{"formula": "Sr₂AuGa₄Ge₃", "sg": "P4̄m2, no. 115", "case": "neutral Sr self-interstitial, 40-atom supercell, referenced to the pure elements", "xc": "DFT (r2SCAN)", "remark": "doubtful", "defect formation energy [eV]": 1.84}
{"formula": "AuAg₁₂Sn₆", "sg": "R3̄, no. 148", "case": "neutral O at an interstitial site, 38-atom supercell, referenced to the pure elements", "xc": "DFT-PBEsol", "defect formation energy [eV]": 0.30}
{"formula": "Ga2Al2P3As", "sg": "Cmm2", "case": "neutral P-on-As antisite, 32-atom cell, from the pure elements", "xc": "SCAN", "remark": "doubtful: it includes the strain energy of another functional's geometry", "defect formation energy [eV]": -0.26}
{"formula": "MgCd₆Se₆Te", "sg": "R3m, no. 160", "case": "neutral Te self-interstitial, 42-atom supercell, referenced to the pure elements", "xc": "r2SCAN+SOC", "remark": "doubtful: it includes the strain energy of another functional's geometry", "defect formation energy [eV]": 1.96}